First-principles data

crystal, symmetry, theory, calculated lowest direct bandgap [eV]
monoclinic BiAlS3, "P2_1/m, monoclinic", HSE06 hybrid DFT, 2.194